[HSE06 hybrid DFT] Mn4AlSnC2 (P-6m2), (11-20) surface, 4.4 Å film (remark: not the ground state): computed band gap = 0.00 eV
[WC] Ag₅CuAs₂S₈ (C2, No. 5): average electron effective mass = 0.09 m_0